Compound	Case	Method	Remark	Isotropic hyperfine coupling constant A_iso of the 29Si nucleus with the most spin density, charge state +1 [MHz]
vacant O site near the junction of SiO2 with the (111) surface of Si	2.5 Å into the amorphous SiO2 from interface 2, at a site bonded to 2 Si	DFT-HSE06	one site in one model; this method missed its lab check	-1063.7